Calculations on a Ga atom (neighbours O at 1.83, 1.86, 1.88 and 1.95 Å; nearest metal Ga at 2.96 Å; 2.15 Å from the defect) at an O vacancy (charge +2; the missing O was bonded to 1 In, 2 Ga and 1 Zn; nearest metals Ga at 2.1 Å, In at 2.2 Å, Ga at 2.3 Å, Zn at 2.4 Å and Ga at 3.6 Å) in a-InGaZnO4 cooled at a rate of 270 × 10¹² K/s with LAK ΔSCF on r2SCAN geometries (remark: not checked against measurements; a learned potential made the glass; without the cell's charged background, about 0.2 eV higher per unit of positive charge) yield a core-level Ga 2p binding-energy shift (relative to its element's mean in the defect-free film) of 0.92 eV.
Calculations on a Ga atom (neighbours O at 1.83, 1.85 and 1.87 Å; H at 1.61 Å; nearest metal Zn at 2.87 Å; 1.61 Å from the defect) at an O vacancy holding two H (charge 0; as two H on metals; the missing O was bonded to 2 Ga and 1 Zn; nearest metals Zn at 1.9 Å, Ga at 1.9 Å, Ga at 2.1 Å, Ga at 3.0 Å and Ga at 3.1 Å) in amorphous In-Ga-Zn oxide (In:Ga:Zn = 1:1:4) with LAK ΔSCF on r2SCAN geometries (remark: not checked against measurements; a learned potential made the glass; includes a lasting rearrangement of the glass) yield a core-level Ga 2p binding-energy shift (relative to its element's mean in the defect-free film) of 0.10 eV.
Calculations on a Ga atom (neighbours O at 1.83, 1.85 and 1.89 Å; H at 1.57 Å; nearest metal Ga at 3.00 Å; 1.57 Å from the defect) at an O vacancy holding one H (charge +1; as H on metal; the missing O was bonded to 2 Ga and 2 Zn; nearest metals Ga at 1.8 Å, Zn at 2.1 Å, Ga at 2.4 Å, Zn at 2.6 Å and Ga at 3.4 Å) in amorphous Ga-Zn oxide (Ga:Zn = 2:1) with HSE06 ΔSCF on r2SCAN geometries (remark: not checked against measurements; a learned potential made the glass; without the cell's charged background, about 0.2 eV higher per unit of positive charge) yield a core-level Ga 2p binding-energy shift (relative to its element's mean in the defect-free film) of -0.11 eV.
With HSE06 ΔSCF on r2SCAN geometries, we obtain for a Ga atom (neighbours O at 1.82, 1.85, 1.85 and 1.93 Å; nearest metal In at 3.16 Å) in amorphous InGaO_x (In/Ga = 3/1) (defect-free, quenched sample 3) (remark: not checked against measurements; a learned potential made the glass) a core-level Ga 2p binding-energy shift (relative to its element's mean in the defect-free film) of 0.05 eV.
Calculations on a Ga atom (with a share of the trapped electrons; neighbours O at 1.88, 1.92 and 2.06 Å; nearest metal Ga at 2.61 Å; 1.63 Å from the defect) at an O vacancy (charge 0; the missing O was bonded to 3 Ga; nearest metals Ga at 1.6 Å, Ga at 1.8 Å, Ga at 2.4 Å, Zn at 2.7 Å and Ga at 3.5 Å) in amorphous mixed oxide of indium, gallium and zinc in the atomic proportions 1:2:1 with HSE06 ΔSCF on r2SCAN geometries (remark: not checked against measurements; a learned potential made the glass) yield a core-level Ga 2p binding-energy shift (relative to its element's mean in the defect-free film) of -0.05 eV.
With LAK ΔSCF on r2SCAN geometries, we obtain for a Ga atom (with a share of the trapped electrons; neighbours O at 1.86, 1.90 and 1.92 Å; nearest metal In at 2.59 Å; 2.45 Å from the defect) at interstitial H (charge -1; as a hydroxyl; nearest metals Zn at 2.3 Å, Ga at 2.5 Å, Ga at 2.5 Å, Zn at 2.6 Å and Zn at 2.8 Å) in amorphous mixed oxide of indium, gallium and zinc in the atomic proportions 2:1:2 (remark: not checked against measurements; a learned potential made the glass; metals trap two of the electrons, and in HSE06 such forms are almost never as stable as charge +1; without the cell's charged background, about 0.2 eV higher per unit of positive charge) a core-level Ga 2p binding-energy shift (relative to its element's mean in the defect-free film) of -0.25 eV.
With HSE06 ΔSCF on r2SCAN geometries, we obtain for a Ga atom (neighbours O at 1.85, 1.86 and 1.91 Å; H at 1.54 Å; nearest metal Zn at 3.01 Å; 1.54 Å from the defect) at an O vacancy holding one H (charge -1; as H on metal; the missing O was bonded to 1 In, 1 Ga and 1 Zn; nearest metals Ga at 2.1 Å, Zn at 2.3 Å, Zn at 3.1 Å, In at 3.4 Å and Zn at 3.5 Å) in amorphous In-Ga-Zn oxide (In:Ga:Zn = 1:3:6) (remark: not checked against measurements; a learned potential made the glass; it may ionize in a larger cell; metals trap two of the electrons, and in HSE06 such forms are almost never as stable as charge +1; without the cell's charged background, about 0.2 eV higher per unit of positive charge) a core-level Ga 2p binding-energy shift (relative to its element's mean in the defect-free film) of -0.07 eV.
Calculations on a Ga atom (neighbours O at 1.86, 1.91, 1.94, 1.95 and 2.14 Å; nearest metal Zn at 2.89 Å) in amorphous mixed oxide of indium, gallium and zinc in the atomic proportions 5:1:6 (defect-free, quenched sample 2) with HSE06 ΔSCF on r2SCAN geometries (remark: not checked against measurements; a learned potential made the glass) yield a core-level Ga 2p binding-energy shift (relative to its element's mean in the defect-free film) of 0.08 eV.
Calculations on a Ga atom (neighbours O at 1.85, 1.87 and 1.89 Å; H at 1.54 Å; nearest metal Ga at 3.02 Å; 1.54 Å from the defect) at interstitial H (charge -1; as H on metal; nearest metals Ga at 1.5 Å, Ga at 1.8 Å, Ga at 3.0 Å, Ga at 3.1 Å and Ga at 3.2 Å) in amorphous GaZnO_x (Ga/Zn = 5/1) with r2SCAN ΔSCF (remark: not checked against measurements; a learned potential made the glass; usually not the lowest form at this charge; without the cell's charged background, about 0.2 eV higher per unit of positive charge) yield a core-level Ga 2p binding-energy shift (relative to its element's mean in the defect-free film) of -0.23 eV.
Calculations on Al_Ga in hexagonal gallium nitride (charge 0, atom: Ga with 4 N at 1.95 Å, 3.2 Å from the defect) with HSE06 ΔSCF on r2SCAN geometries (remark: such values missed their lab check, which had only other elements) yield a core-level Ga 2p binding-energy shift (relative to the perfect crystal) of 0.02 eV.
Calculations on a Ga atom (bonded to 3 O at 1.82 to 1.86 Å and 1 N at 1.91 Å; bonded to the added N; 6.6 Å into the amorphous InGa3Zn2O8 from the interface) at an O vacancy with added N (charge 0; spin moment 1 μB; 6.4 Å into the amorphous InGa3Zn2O8 from the interface) in a stack of amorphous HfO2/amorphous InGa3Zn2O8 heterostructure with HSE06 ΔSCF (remark: atoms' shifts narrowly missed their lab check; one small model of the interface; the mean of any spin-split line) yield a core-level Ga 2p binding-energy shift (relative to the mean line inside the amorphous InGa3Zn2O8 without the defect) of -0.20 eV.
With LAK ΔSCF on r2SCAN geometries, we obtain for a Ga atom (neighbours O at 1.85, 1.89, 1.91 and 2.03 Å; H at 1.67 Å; nearest metal Ga at 2.79 Å; 1.67 Å from the defect) at an O vacancy holding one H (charge -1; as H on metal; the missing O was bonded to 2 In and 2 Ga; nearest metals Ga at 2.0 Å, In at 2.1 Å, In at 2.2 Å, Ga at 2.2 Å and In at 3.5 Å) in amorphous In-Ga-Zn oxide (In:Ga:Zn = 3:2:1) (remark: not checked against measurements; a learned potential made the glass; metals trap two of the electrons, and in HSE06 such forms are almost never as stable as charge +1; without the cell's charged background, about 0.2 eV higher per unit of positive charge) a core-level Ga 2p binding-energy shift (relative to its element's mean in the defect-free film) of -0.46 eV.
Calculations on a metal with a share of the trapped electrons at an O vacancy (charge 0) in amorphous mixed oxide of indium, gallium and zinc in the atomic proportions 1:3:2 with HSE06 ΔSCF on r2SCAN geometries (remark: not checked against measurements; a learned potential made the glass) yield a core-level Ga 2p binding-energy shift (relative to its element's mean in the defect-free film, mean over 23 sites where that is Ga) of -0.38 eV, a core-level Ga 2p binding-energy shift (relative to its element's mean in the defect-free film, lowest of 23 sites where that is Ga) of -0.83 eV, a core-level Ga 2p binding-energy shift (relative to its element's mean in the defect-free film, highest of 23 sites where that is Ga) of 0.28 eV, a scatter (1σ) of the core-level Ga 2p binding-energy shift (over 23 sites where that is Ga) of 0.24 eV, a core-level In 3d binding-energy shift (relative to its element's mean in the defect-free film, mean over 7 sites where that is In) of -0.32 eV and a core-level In 3d binding-energy shift (relative to its element's mean in the defect-free film, lowest of 7 sites where that is In) of -0.69 eV.
Calculations on a Ga atom (neighbours O at 1.85, 1.86, 1.86 and 1.86 Å; nearest metal Zn at 2.99 Å; 2.24 Å from the defect) at an O vacancy (charge +2; the missing O was bonded to 1 In, 2 Ga and 1 Zn; nearest metals Ga at 1.9 Å, Ga at 2.2 Å, Zn at 2.3 Å, In at 2.7 Å and Ga at 3.0 Å) in amorphous In-Ga-Zn oxide (In:Ga:Zn = 2:3:1) with r2SCAN ΔSCF (remark: not checked against measurements; a learned potential made the glass; without the cell's charged background, about 0.2 eV higher per unit of positive charge) yield a core-level Ga 2p binding-energy shift (relative to its element's mean in the defect-free film) of 0.65 eV.
With LAK ΔSCF on r2SCAN geometries, we obtain for a Ga atom (neighbours O at 1.87, 1.90, 1.91, 1.93 and 2.29 Å; nearest metal Ga at 3.10 Å; 3.94 Å from the defect) at an O vacancy (charge +2; the missing O was bonded to 1 In and 2 Ga; nearest metals In at 2.1 Å, Ga at 2.2 Å, Ga at 2.3 Å, Ga at 2.7 Å and Ga at 3.2 Å) in amorphous In-Ga oxide (In:Ga = 1:1) (remark: not checked against measurements; a learned potential made the glass; includes a lasting rearrangement of the glass; without the cell's charged background, about 0.2 eV higher per unit of positive charge) a core-level Ga 2p binding-energy shift (relative to its element's mean in the defect-free film) of -0.03 eV.
Calculations on a Ga atom (with a share of the trapped electrons; neighbours O at 1.87, 1.90 and 1.93 Å; nearest metal Zn at 2.53 Å; 1.55 Å from the defect) at an O vacancy (charge 0; the missing O was bonded to 1 Ga and 2 Zn; nearest metals Ga at 1.5 Å, Zn at 1.6 Å, Zn at 1.7 Å, Zn at 3.2 Å and Ga at 3.3 Å) in amorphous mixed oxide of indium, gallium and zinc in the atomic proportions 1:1:2 with LAK ΔSCF on r2SCAN geometries (remark: not checked against measurements; a learned potential made the glass) yield a core-level Ga 2p binding-energy shift (relative to its element's mean in the defect-free film) of -0.43 eV.
With HSE06 ΔSCF on r2SCAN geometries, we obtain for H_i-V_As in zinc-blende gallium arsenide (space group #216) (charge +2, atom: Ga with 1 H at 1.61 Å and 3 As at 2.46 Å, 1.6 Å from the defect) (remark: such values missed their lab check, which had only other elements; one k-point can split like atoms by about 0.3 eV) a core-level Ga 2p binding-energy shift (relative to the perfect crystal) of 0.33 eV.
With r2SCAN ΔSCF on HSE06 geometries, we obtain for a Ga atom (bonded to 4 As at 2.49 Å; 8.1 Å into the In0.5Ga0.5As from the interface) in a stack of coherent epitaxial film of In0.5Al0.5As on the (001) surface of In0.5Ga0.5As (remark: atoms' shifts narrowly missed their lab check; one small model of the interface; the alloy is an ordered stand-in) a core-level Ga 2p binding-energy shift (relative to the mean line inside the In0.5Ga0.5As) of 0.00 eV.
Calculations on a Ga atom (with a share of the trapped electrons; neighbours O at 1.88, 1.89 and 1.94 Å; nearest metal Zn at 2.75 Å; 1.46 Å from the defect) at an O vacancy (charge 0; the missing O was bonded to 2 In, 1 Ga and 1 Zn; nearest metals Ga at 1.5 Å, In at 1.9 Å, Zn at 2.0 Å, In at 2.6 Å and Ga at 3.0 Å) in amorphous In-Ga-Zn oxide (In:Ga:Zn = 3:1:2) with HSE06 ΔSCF on r2SCAN geometries (remark: not checked against measurements; a learned potential made the glass) yield a core-level Ga 2p binding-energy shift (relative to its element's mean in the defect-free film) of -0.55 eV.
Calculations on a Ga atom (neighbours O at 1.88, 1.92, 1.96 and 1.97 Å; H at 1.86 Å; nearest metal In at 3.01 Å; 1.86 Å from the defect) at an O vacancy holding one H (charge +1; as H on metal; the missing O was bonded to 3 In and 1 Ga; nearest metals Ga at 2.0 Å, In at 2.3 Å, In at 2.4 Å, In at 2.5 Å and In at 2.9 Å) in amorphous mixed oxide of indium, gallium and zinc in the atomic proportions 3:1:1 with HSE06 ΔSCF on r2SCAN geometries (remark: not checked against measurements; a learned potential made the glass; without the cell's charged background, about 0.2 eV higher per unit of positive charge) yield a core-level Ga 2p binding-energy shift (relative to its element's mean in the defect-free film) of 0.27 eV.
With HSE06 ΔSCF on r2SCAN geometries, we obtain for a Ga atom (neighbours O at 1.83, 1.87 and 1.88 Å; H at 1.54 Å; nearest metal In at 3.22 Å; 1.54 Å from the defect) at interstitial H (charge -1; as H on metal; nearest metals Ga at 1.5 Å, Ga at 2.6 Å, Ga at 2.9 Å, In at 2.9 Å and In at 3.3 Å) in amorphous In-Ga oxide (In:Ga = 2:1) (remark: not checked against measurements; a learned potential made the glass; usually not the lowest form at this charge; includes a lasting rearrangement of the glass; without the cell's charged background, about 0.2 eV higher per unit of positive charge) a core-level Ga 2p binding-energy shift (relative to its element's mean in the defect-free film) of -0.69 eV.
Calculations on a Ga atom (bonded to 3 As at 2.38 to 2.45 Å; 3.1 Å from the defect's centre; 3.1 Å into the In0.5Ga0.5As from the interface) at an As vacancy (charge +1; 4.8 Å into the In0.5Ga0.5As from the interface) in a stack of Al2O3 on cation-terminated In0.5Ga0.5As(001) with PBEsol ΔSCF on HSE06 geometries (remark: atoms' shifts narrowly missed their lab check; one small model of the interface; the alloy is an ordered stand-in) yield a core-level Ga 2p binding-energy shift (relative to the same atom without the defect) of 0.52 eV, an initial-state part of the Ga 2p shift (relative to the same atom without the defect) of 0.62 eV and a final-state (screening) part of the Ga 2p shift (relative to the same atom without the defect) of -0.10 eV.
Calculations on V_O-V_Ga in β-gallium oxide (space group #12) (charge -1, on the Ga site with 4 O at 1.84 to 1.87 Å, the Ga site with 4 O at 1.84 to 1.87 Å, the O site with 3 Ga at 1.84 to 1.94 Å and the Ga site with 4 O at 1.84 to 1.87 Å, atom: Ga with 6 O at 1.93 to 2.03 Å, part of the defect) with r2SCAN ΔSCF (remark: such values missed their lab check, which had only other elements) yield a core-level Ga 2p binding-energy shift (relative to the mean over Ga's sites in the perfect crystal) of -0.61 eV, an initial-state part of the Ga 2p shift (relative to the mean over Ga's sites in the perfect crystal) of -0.64 eV and a final-state (screening) part of the Ga 2p shift (relative to the mean over Ga's sites in the perfect crystal) of 0.03 eV.
Calculations on a Ga atom (with a share of the trapped electrons; neighbours O at 1.92, 1.96, 2.03 and 2.18 Å; nearest metal Ga at 2.48 Å; 4.47 Å from the defect) at interstitial H (charge -1; as a hydroxyl; nearest metals Ga at 2.4 Å, Ga at 2.4 Å, In at 2.5 Å, In at 2.6 Å and Ga at 3.0 Å) in amorphous InGaO_x (In/Ga = 1/5) with HSE06 ΔSCF on r2SCAN geometries (remark: not checked against measurements; a learned potential made the glass; metals trap two of the electrons, and in HSE06 such forms are almost never as stable as charge +1; without the cell's charged background, about 0.2 eV higher per unit of positive charge) yield a core-level Ga 2p binding-energy shift (relative to its element's mean in the defect-free film) of -0.34 eV.
Calculations on a Ga atom (bonded to 4 N at 1.94 to 1.97 Å; 4.9 Å from the defect's centre; 5.9 Å into the GaN from the interface at the Ga face (0001) of GaN) at interstitial H (charge -1; 5.2 Å into the GaN from the interface at the Ga face (0001) of GaN) in a stack of SiO2/GaN (polar faces) with HSE06 ΔSCF (remark: atoms' shifts narrowly missed their lab check; one small model of the interface) yield a core-level Ga 2p binding-energy shift (relative to the same atom without the defect) of -0.31 eV.
With LAK ΔSCF on r2SCAN geometries, we obtain for a Ga atom (neighbours O at 1.84, 1.92, 1.95, 2.02 and 2.17 Å; nearest metal Zn at 3.08 Å; 2.49 Å from the defect) at interstitial H (charge +1; as a hydroxyl; nearest metals Ga at 2.5 Å, Zn at 2.6 Å, In at 2.8 Å, In at 2.8 Å and In at 3.0 Å) in amorphous mixed oxide of indium, gallium and zinc in the atomic proportions 2:2:1 (remark: not checked against measurements; a learned potential made the glass; without the cell's charged background, about 0.2 eV higher per unit of positive charge) a core-level Ga 2p binding-energy shift (relative to its element's mean in the defect-free film) of 0.47 eV.
Calculations on a Ga atom (bonded to 5 O at 1.85 to 2.01 Å; 1.9 Å from the defect's centre; 0.8 Å into the amorphous In3GaZn2O8 from the interface) at an O vacancy (charge +2; 0.1 Å into the amorphous In3GaZn2O8 from the interface) in a stack of amorphous Al2O3 on amorphous In3GaZn2O8 with PBEsol ΔSCF on HSE06 geometries (remark: atoms' shifts narrowly missed their lab check; one small model of the interface; includes a wider rearrangement of the stack; atoms move off their sites) yield a core-level Ga 2p binding-energy shift (relative to the mean line inside the amorphous In3GaZn2O8 without the defect) of -0.01 eV, an initial-state part of the Ga 2p shift (relative to the mean line inside the amorphous In3GaZn2O8 without the defect) of -0.19 eV and a final-state (screening) part of the Ga 2p shift (relative to the mean line inside the amorphous In3GaZn2O8 without the defect) of 0.18 eV.
Calculations on a Ga atom (neighbours O at 1.92, 1.93, 1.95 and 1.97 Å; H at 1.68 Å; nearest metal Zn at 2.96 Å; 1.68 Å from the defect) at an O vacancy holding one H (charge +1; as H on metal; the missing O was bonded to 1 Ga and 3 Zn; nearest metals Ga at 1.8 Å, Zn at 1.9 Å, Zn at 2.4 Å, Zn at 3.0 Å and Zn at 3.2 Å) in amorphous Ga-Zn oxide (Ga:Zn = 1:2) with HSE06 ΔSCF on r2SCAN geometries (remark: not checked against measurements; a learned potential made the glass; without the cell's charged background, about 0.2 eV higher per unit of positive charge) yield a core-level Ga 2p binding-energy shift (relative to its element's mean in the defect-free film) of -0.01 eV.
With r2SCAN ΔSCF on HSE06 geometries, we obtain for a Ga atom (bonded to 4 O at 1.83 to 1.95 Å; at the interface) in a stack of amorphous Al2O3/amorphous InGaZn4O7 heterostructure (remark: atoms' shifts narrowly missed their lab check; one small model of the interface) a core-level Ga 2p binding-energy shift (relative to the mean line inside the amorphous InGaZn4O7) of 0.96 eV.
With r2SCAN ΔSCF, we obtain for F_i-Ga_Si in diamond cubic silicon (space group #227) (charge 0, atom: Ga with 1 F at 1.99 Å and 3 Si at 2.35 to 2.36 Å, part of the defect) (remark: such values missed their lab check, which had only other elements; one k-point can split like atoms by about 0.3 eV) a core-level Ga 2p binding-energy shift (relative to Ga on Si's site at charge -1) of 1.05 eV, an initial-state part of the Ga 2p shift (relative to Ga on Si's site at charge -1) of 0.78 eV and a final-state (screening) part of the Ga 2p shift (relative to Ga on Si's site at charge -1) of 0.27 eV.
With r2SCAN ΔSCF on HSE06 geometries, we obtain for a Ga atom (bonded to 4 O at 1.77 to 2.08 Å; 5.0 Å from the defect's centre; 0.2 Å into the β-Ga2O3 from the interface) at an O vacancy with added H (charge +3; 4.6 Å into the β-Ga2O3 from the interface) in a stack of a-Al2O3 on (-201)-oriented β-Ga2O3 (remark: atoms' shifts narrowly missed their lab check; one small model of the interface; the glass has partly ordered; includes a wider rearrangement of the stack; atoms move off their sites; the passivant doesn't stay bonded at the defect) a core-level Ga 2p binding-energy shift (relative to the mean line inside the β-Ga2O3 without the defect) of 1.06 eV.
With HSE06 ΔSCF, we obtain for a Ga atom (bonded to 4 N at 1.92 to 1.95 Å; 3.8 Å from the defect's centre; 4.2 Å into the GaN from the interface at the N face (000-1) of GaN) at interstitial H (charge -1; 5.5 Å into the GaN from the interface at the Ga face (0001) of GaN) in a stack of coherent epitaxial film of Al0.25Ga0.75N on the (0001) surface of GaN (remark: atoms' shifts narrowly missed their lab check; one small model of the interface; the alloy is an ordered stand-in) a core-level Ga 2p binding-energy shift (relative to the same atom without the defect) of -0.46 eV.